Formula  Space group  Theory  S–O nearest-neighbor distance [Å]  Ru–O nearest-neighbor distance [Å]  Ag–O nearest-neighbor distance [Å]
AgRu(SO4)2  C2/m  DFT (r2SCAN)  1.44  2.04  2.42